the (001) orthorhombic TaNb11 surface [Immm] (t_film = 14.8 Å) was studied in DFT (PBEsol), where its average DOS within approximately ±0.2 eV of the Fermi level equals 1.123 states/eV per atom.
Within r2SCAN meta-GGA, a neutral missing Zn atom in trigonal CsTlZn2Sb2 [P-3m1] (supercell size: 24 atoms) (remark: doubtful: the moment doesn't fit the electron count, so bands are partly filled on this k-mesh) is found to have a total spin magnetic moment of the cell of 1.303 μB and a maximum site-projected spin moment of 0.145 μB.
Within DD-PBE0, a neutral missing Gd atom (site 1 of 2) in orthorhombic Gd3InO6 [Cmc21] (supercell size: 40 atoms) is found to have a theoretical widest band gap in the vicinity of the Fermi level of 2.703 eV, a theoretical energy separation between the highest filled and lowest empty states of 0.382 eV, a total spin magnetic moment of the cell of 74 μB and a maximum site-projected spin moment of 6.913 μB.
A slab cut parallel to the (100) plane of Fe2Co3Ni2 (film thickness ~8 Å, plane indexed on the ordered lattice, Mn replacing the outermost Fe atoms) was studied in DFT (PBEsol), where its mean NN distance equals 2.403 Å, its thickness excluding van der Waals radii equals 7.137 Å and its first-neighbor distance from a substitutional site to the film's host atoms equals 2.452 Å.
Within PBEsol+DMFT, the (10-10) surface of Ti2PtAl3 [P63/mmc] (4.5 Å film) is found to have a largest persistent d-electron local moment in the paramagnet of 0.561 μB, a maximum short-time (τ = 0) d-shell moment of 1.712 μB and a quasiparticle mass renormalization of 1.424.
La2AlSi [Amm2] was studied in DFT-LDA (remark: doubtful: it includes the strain energy of another functional's geometry), where its E_form equals -0.57 eV/atom.
Pb at the Sn position in tetragonal Mg3SnSe4 [I-42m] (sublattice concentration 1/5) was studied in AM05 (remark: doubtful: it includes the strain energy of another functional's geometry), where its substitution energy E_sub equals -0.40 eV.
monoclinic CdAl4Sb2As2Se [Pm] was studied in TM, where its average electron effective mass equals 0.17 m_0.
Cl substituting for B (9-fold site) in Ta3B4 [Immm] (1 in 20) was studied in BEEF-vdW, where its average DOS within approximately ±0.4 eV of the Fermi level equals 0.287 states/eV per atom.
Ba at the Sr position in monoclinic SrSnS2 [Cm] (12.5% Ba doping) was studied in r2SCAN meta-GGA, where its unit-cell edge length a equals 6.036 Å, its length of lattice vector b equals 5.976 Å, its cell length c equals 6.040 Å, its mean dopant-site bond length (CN = 6) equals 3.118 Å and its relative change in volume per atom equals 1.132 %.
Within HSE06+D3(BJ), 3R-TaSe2 is found to have an average DOS within approximately ±0.4 eV of the Fermi level of 0.542 states/eV per atom.
Within r2SCAN meta-GGA, ScZrP2 [R-3m] is found to have a unit-cell edge length a of 3.740 Å, a cell length c of 18.41 Å, a ρ_calc of 4.426 g/cm^3, a mean NN distance of 2.647 Å and a shortest interatomic distance of 2.645 Å.